Calculated properties

## adsorbate-free Ir(111) surface, ordered monolayer of the carboxylic acid C11H5F17O2 (R-COOH → RCOO* + ½ H2, R = 1H,1H,2H,2H-perfluorodecyl), 2-molecule cell, 3.14 molecules/nm²
rev-vdW-DF2 results
remark: not checked against measurements; a thicker slab probably binds a little more strongly
reaction energy per molecule (from the uncoated surface and the gas, negative if favourable): -1.38 eV
reaction energy per area (from the uncoated surface and the gas, negative if favourable): -4.4 eV/nm²

## adsorbate-free rutile-type GeO$_2$(110), ordered monolayer of the amine C8H19N (R-NH2 → RNH2*, R = octyl), 1-molecule cell, 2.8 molecules/nm²
r²SCAN+rVV10 on rev-vdW-DF2 geometries results
remark: not checked against measurements; sensitive to the slab's thickness
reaction energy per molecule (from the uncoated surface and the gas, negative if favourable): -2.62 eV

## bare rutile TiO2(110), ordered monolayer of the amine C4H11N (R-NH2 → RNH2*, R = butyl), 3.49 molecules per nm², 2 per cell
r²SCAN+rVV10 on rev-vdW-DF2 geometries results
remark: not checked against measurements; sensitive to the slab's thickness
reaction energy per molecule (from the uncoated surface and the gas, negative if favourable): -1.62 eV

## bare W(110), ordered monolayer of the phosphonic acid C18H39O3P (R-PO(OH)2 → RPO3H* + ½ H2, R = octadecyl), 3.54 molecules per nm², 1 per cell
BEEF-vdW on rev-vdW-DF2 geometries results
remark: not checked against measurements
reaction energy per molecule (from the uncoated surface and the gas, negative if favourable): -3.53 eV
work function of the uncoated surface: 5.05 eV

## bare Cu(110), ordered monolayer of the thiol C6H6S (R-SH → RS* + ½ H2, R = phenyl), 3.72 molecules per nm², 1 per cell
BEEF-vdW on rev-vdW-DF2 geometries results
remark: not checked against measurements; without the metal adatoms that real thiolates bind; a thicker slab binds a little more weakly
reaction energy per molecule (from the uncoated surface and the gas, negative if favourable): -1.25 eV

## bare MgO(100), ordered monolayer of the alcohol C10H5F17O (R-OH → RO* + H*, R = 1H,1H,2H,2H-perfluorodecyl, H* on a surface anion), 2.84 molecules per nm², 1 per cell
BEEF-vdW on rev-vdW-DF2 geometries results
remark: not checked against measurements; protons moved, so the layer isn't quite the equation's product
reaction energy per molecule (from the uncoated surface and the gas, negative if favourable): -1.31 eV

## adsorbate-free Ag(111) surface, ordered monolayer of the phosphonic acid C6H6F9O3P (R-PO(OH)2 → RPO3H* + ½ H2, R = 1H,1H,2H,2H-perfluorohexyl), 1-molecule cell, 3.47 molecules/nm²
rev-vdW-DF2 results
remark: not checked against measurements
reaction energy per molecule (from the uncoated surface and the gas, negative if favourable): -1.45 eV
reaction energy per area (from the uncoated surface and the gas, negative if favourable): -5.0 eV/nm²
work function of the uncoated surface: 4.81 eV

## adsorbate-free Nb(110) surface, ordered monolayer of the carboxylic acid C11H5F17O2 (R-COOH → RCOO* + ½ H2, R = 1H,1H,2H,2H-perfluorodecyl), 1-molecule cell, 3.26 molecules/nm²
r²SCAN+rVV10 on rev-vdW-DF2 geometries results
remark: not checked against measurements; a carboxylate has bent over, and binds through its carbon too
reaction energy per molecule (from the uncoated surface and the gas, negative if favourable): -4.45 eV